Relaxed structures from a DFT study of a free-standing 0.66 nm diameter [2-1-10] nanowire of Ni2Al3 (P-3m1); 10 atoms per repeat

They can include metastable forms, forms that only their symmetry keeps from distorting, and reference structures, such as a clean host or a free molecule. Many lattices were held, and may come from another functional.

A wire (6 Al and 4 Ni atoms), relaxed in PBEsol:
10
Lattice="4.0005 0 0 0 17.3 0 0 -8.65 14.9822" pbc="T F F"
Al 0 6.038 5.823
Al 2 2.82 5.856
Ni 2 5.12 6.674
Ni 0 1.857 6.752
Al 0 4.023 7.536
Al 2 7.373 7.665
Ni 0 6.291 8.145
Ni 2 2.792 8.245
Al 0 1.897 9.103
Al 2 5.037 9.113

A wire (6 Al and 4 Ni atoms), relaxed in r2SCAN:
10
Lattice="4.0005 0 0 0 17.3 0 0 -8.65 14.9822" pbc="T F F"
Al 0 6.008 5.833
Al 2 2.817 5.875
Ni 0 1.857 6.733
Ni 2 5.111 6.665
Al 0 4.022 7.552
Al 2 7.372 7.693
Ni 0 6.31 8.135
Ni 2 2.799 8.257
Al 0 1.901 9.076
Al 2 5.052 9.092
